crystal  system  functional  energy relative to the unstrained cell [meV/atom]  mean in-plane stress, positive in tension [GPa]
Se1 Zn1  -1.5% equibiaxial strain in (110)  rSCAN  4.013  -1.844